{"compound": "N2H4 on fluorinated α-Al2O3(0001), bridging F density 15.3 × 10¹⁴ cm⁻²", "system": "coverage 0.73 per nm², intact", "method": "r²SCAN+rVV10", "closest-contact distance between adsorbate N and surface Al atoms not bonded to each other [Å]": 3.12, "largest Δd(N-H) on adsorption [Å]": 0.005, "maximum change in N–N bond length upon adsorption [Å]": 0.000}